{"formula": "monolayer NbOCl2 in the NbOI2 structure", "case": "ε_biaxial = +4%, homogeneous +P to −P switching, clamped cell", "xc": "LDA", "remark": "not checked against measurements", "switching barrier [meV per 8-atom cell]": 99.83}
{"formula": "monolayer NbOBr2 in the NbOI2 structure", "case": "ε_biaxial = +1%, homogeneous +P to −P switching, clamped cell", "xc": "LDA", "remark": "not checked against measurements", "switching barrier [meV per 8-atom cell]": 5.88}